H8Si12C4O23F2 (P1)
functional: G0W0@r2SCAN
calculated Eg,dir − Eg (G0W0, no excitonic effects): 0.04 eV

BaLaHOF2 (P4/nmm, #129)
functional: G0W0@r2SCAN
calculated Eg,dir − Eg (G0W0, no excitonic effects): 0.54 eV

Ba2CaO3 (P-3m1)
functional: G0W0@r2SCAN
calculated Eg,dir − Eg (G0W0, no excitonic effects): 0.13 eV

orthorhombic lanthanum rhodate
functional: G0W0@r2SCAN
calculated Eg,dir − Eg (G0W0, no excitonic effects): 0.00 eV

ordered Hf0.5Ti0.5O2 (P-1, #2)
functional: G0W0@r2SCAN
calculated Eg,dir − Eg (G0W0, no excitonic effects): 0.12 eV

Lu3RhS6 (Fdd2, #43)
functional: G0W0@r2SCAN
calculated Eg,dir − Eg (G0W0, no excitonic effects): 0.01 eV

alpha-PbO2-type tin dioxide
functional: G0W0@r2SCAN
calculated Eg,dir − Eg (G0W0, no excitonic effects): 0.00 eV

LiAg2GaF6 (P2_1/c, #14)
functional: G0W0@r2SCAN
calculated Eg,dir − Eg (G0W0, no excitonic effects): 0.00 eV

SrCa2(O2)3 (C2/c, #15)
functional: G0W0@r2SCAN
calculated Eg,dir − Eg (G0W0, no excitonic effects): 0.66 eV

(SF6)(F2) (P-1, #2)
functional: G0W0@r2SCAN
calculated Eg,dir − Eg (G0W0, no excitonic effects): 0.00 eV

SiC (I4cm)
functional: G0W0@r2SCAN
calculated Eg,dir − Eg (G0W0, no excitonic effects): 0.40 eV

TiSi2O6 (C2, #5)
functional: G0W0@r2SCAN
calculated Eg,dir − Eg (G0W0, no excitonic effects): 0.08 eV

Cs2NaLi4SbTe2 (I4/mmm)
functional: G0W0@r2SCAN
calculated Eg,dir − Eg (G0W0, no excitonic effects): 0.00 eV

magnesium antimonate (MgSb2O6) (P4_2/mnm, #136)
functional: G0W0@r2SCAN
calculated Eg,dir − Eg (G0W0, no excitonic effects): 0.00 eV

LiSi2P3 (Cmc2_1, #36)
functional: G0W0@r2SCAN
calculated Eg,dir − Eg (G0W0, no excitonic effects): 0.16 eV

strontium arsenate (Sr3(AsO4)2) (R-3m, #166)
functional: G0W0@r2SCAN
calculated Eg,dir − Eg (G0W0, no excitonic effects): 0.06 eV